{"formula": "F-covered AlN(0001) (3 F per 4 topmost Al)", "case": "surface Al atom (bonded to 3 N, and to Cl of the adsorbate; 1.7 Å below the adsorbate-free surface's top heavy atom; one of 2 alike) beside intact adsorbed TiCl4, adsorbed at an areal density of 1.00/nm²", "xc": "r²SCAN+rVV10", "remark": "the slab has an unscreened polarization field; a bond of the surface opens", "Al–N bond length [Å]": 1.88, "substrate–adsorbate bond distance d(Al–Cl) [Å]": 2.31}